First-principles data

gas-phase reaction Al(N(CH3)2)2(iPr-amd) → Al(N(CH3)2)(iPr-amd) + N(CH3)2, iPr-amd: N,N'-diisopropylacetamidinate / a collision-limit estimate on r2SCAN-D4//PBE0-D3(BJ) with Lindemann falloff (remark: not checked against measurements) / common logarithm of an upper bound to k in s⁻¹ at 300 °C, N2 bath gas at 100 Pa -12.8
the gas-phase reaction Ru(acac)3 → Ru(acac)2 + acac, acac: acetylacetonate / a collision-limit estimate on ωB97M(2)//PBE0-D3(BJ) with Lindemann falloff (remark: not checked against measurements) / common logarithm of an upper bound to k in s⁻¹ at 300 °C, N2 bath gas at 100 Pa -9.5
gas-phase reaction Al(CH3)2Cp → Al(CH3)2 + Cp / a collision-limit estimate on PBE0-D3(BJ) with Lindemann falloff (remark: not checked against measurements) / common logarithm of an upper bound to k in s⁻¹ at 300 °C, N2 bath gas at 100 Pa -10.1
gas-phase reaction CF3CHCHC(CF3)O → CF3CHCHCO + CF3 / a collision-limit estimate on ωB97M(2)//PBE0-D3(BJ) with Lindemann falloff (remark: not checked against measurements) / common logarithm of an upper bound to k in s⁻¹ at 300 °C, N2 bath gas at 100 Pa -10.0
gas-phase reaction Zr(N(CH3)2)4 → Zr(CH3NCH2)(N(CH3)2)2 + HN(CH3)2 / transition-state theory on ωB97M-V//PBE0-D3(BJ) with Lindemann falloff (remark: this method missed its lab check on main-group rates; the saddle lies below the separated products) / common logarithm of an upper bound to k in s⁻¹ at 300 °C, N2 bath gas at 100 Pa -2.4
the gas-phase reaction Mo(PhEt)2 → Mo(PhEt) + PhEt, PhEt: ethylbenzene / a collision-limit estimate on PBE0-D3(BJ) with Lindemann falloff (remark: not checked against measurements) / common logarithm of an upper bound to k in s⁻¹ at 300 °C, N2 bath gas at 100 Pa -11.1
gas-phase reaction IrH(PF3)4 → Ir(PF3)4 + H / a collision-limit estimate on r2SCAN-D4//PBE0-D3(BJ) with Lindemann falloff (remark: not checked against measurements) / common logarithm of an upper bound to k in s⁻¹ at 300 °C, N2 bath gas at 100 Pa -12.6
gas-phase reaction Ir(MeCp)(cod) → Ir(cyclo[CH2CH2CHCHCH2CHCHCH])(MeCp) + H, cod: 1,5-cyclooctadiene / a collision-limit estimate on PBE0-D3(BJ) with Lindemann falloff (remark: not checked against measurements) / common logarithm of an upper bound to k in s⁻¹ at 300 °C, N2 bath gas at 100 Pa -16.4